| crystal | symmetry | case | functional | E_strain [meV per atom] | shear stress [GPa] |
|---|---|---|---|---|---|
| IrO2 | P42/mnm | +3.38% shear strain between [100] and [001] | PET-OMAD-S (machine-learned potential) | 4.313 | 3.871 |